Simulation summary

According to BEEF-vdW, a (001) slab of Ti2Fe3Pt4 (space group #12) (15.3 Å film) (remark: doubtful) has an average DOS within approximately ±0.2 eV of the Fermi level of 0.867 states/eV per atom, a DOS spin polarization near EF of -26.27 % and a maximum local spin moment of 2.946 μB. According to HISS, a (10-10) slab of MgHf2Pt4Zn (space group #166) (6.5 Å film) has an average DOS within approximately ±0.2 eV of the Fermi level of 0.338 states/eV per atom. At the DFT (LDA) level, the (001) surface of MoNiB2 (space group Pnma) (4.5 Å film) shows an average DOS within approximately ±0.2 eV of the Fermi level of 0.576 states/eV per atom. According to DFT-HSE06, VWAl (space group P3m1) has an average DOS within approximately ±0.2 eV of the Fermi level of 0.190 states/eV per atom and an average Fermi velocity of 6.674 10⁵ m/s. According to DFT-HSE06, Mg3RhCu2 (space group #123) has an average DOS within approximately ±0.2 eV of the Fermi level of 0.271 states/eV per atom. At the r2SCAN+D3(BJ)-ATM+SOC level, a (100) slab of BaCu2GaS4 (space group #121) (15.8 Å film) (remark: doubtful: the cell's symmetry or starting geometry may have kept it from a lower structure) shows an average DOS within approximately ±0.2 eV of the Fermi level of 0.605 states/eV per atom. At the r2SCAN+SOC level, a (100) slab of Ta4Ga2N (space group #55) (3.6 Å film) shows an average DOS within approximately ±0.2 eV of the Fermi level of 1.075 states/eV per atom. At the MGGAC level, a (10-11) slab of Pd2NiGe4 (space group #166) (9.9 Å film) shows an average DOS within approximately ±0.2 eV of the Fermi level of 0.398 states/eV per atom. According to HSEsol, the (11-20) surface of Ru2Co (space group P-6m2) (6.6 Å film) has an average DOS within approximately ±0.2 eV of the Fermi level of 0.542 states/eV per atom, a DOS spin polarization near EF of -4.82 % and a maximum local spin moment of 2.248 μB. According to DFT-PBEsol, a (101) slab of Ni2TlSe2 (space group #139) (11.0 Å film) has an average DOS within approximately ±0.2 eV of the Fermi level of 0.859 states/eV per atom. At the vdW-DF-cx level, a film, in (010) orientation, of SrLa5Ag6 (about 8 Å thick ({110} on the underlying cubic axes)) (remark: doubtful) shows an average DOS within approximately ±0.2 eV of the Fermi level of 1.103 states/eV per atom. According to vdW-DF-cx, a (11-20) slab of CoCu2Al3 (space group #156) (4.1 Å film) has an average DOS within approximately ±0.2 eV of the Fermi level of 0.708 states/eV per atom, a DOS spin polarization near EF of -34.95 % and a maximum local spin moment of 1.425 μB. According to DFT-r2SCAN, IrCo (space group #141) has an average DOS within approximately ±0.2 eV of the Fermi level of 1.076 states/eV per atom, an average Fermi velocity of 3.628 10⁵ m/s, a DOS spin polarization near EF of -22.64 % and a maximum local spin moment of 1.647 μB. According to r2SCAN+SOC, a (001) slab of ScNi4As2 (space group #136) (9.3 Å film) has an average DOS within approximately ±0.2 eV of the Fermi level of 0.808 states/eV per atom. According to mBEEF, a 2D sheet of PtTa2Se6 (space group #12) (2 layers) has an average DOS within approximately ±0.2 eV of the Fermi level of 0.146 states/eV per atom. According to DFT-HSE06, SrRh2Ga2 (space group #129) has an average DOS within approximately ±0.2 eV of the Fermi level of 0.348 states/eV per atom. According to DFT-r2SCAN, the (110) surface of PdNiZnIn (space group F-43m) (6.5 Å film) has an average DOS within approximately ±0.2 eV of the Fermi level of 0.488 states/eV per atom. According to optPBE-vdW, a (100) slab of Y2ZrCo2 (space group #71) (7.5 Å film) has an average DOS within approximately ±0.2 eV of the Fermi level of 1.059 states/eV per atom. At the DFT-HSE06 level, a (001) slab of Ti2TaCo3 (space group #74) (11.8 Å film) shows an average DOS within approximately ±0.2 eV of the Fermi level of 0.421 states/eV per atom. According to r2SCAN+rVV10, a (11-20) slab of NiSiP2 (space group #156) (5.2 Å film) has an average DOS within approximately ±0.2 eV of the Fermi level of 0.310 states/eV per atom. According to DFT-PBEsol, a (110) slab of V4CrIr5 (space group #123) (7.6 Å film) has an average DOS within approximately ±0.2 eV of the Fermi level of 1.260 states/eV per atom. At the DFT-PBEsol level, the (11-20) surface of TiCu2Al4 (space group R3m) (4.2 Å film) shows an average DOS within approximately ±0.2 eV of the Fermi level of 0.696 states/eV per atom. At the LDA (VWN) level, a (010) slab of Co3PdNi (space group #63) (11.2 Å film) shows an average DOS within approximately ±0.2 eV of the Fermi level of 0.915 states/eV per atom, a DOS spin polarization near EF of -63.14 % and a maximum local spin moment of 1.779 μB. At the DFT-PBEsol level, the (10-10) surface of La3RhAl3Sn2 (space group P-62m) (19.3 Å film) shows an average DOS within approximately ±0.2 eV of the Fermi level of 0.540 states/eV per atom.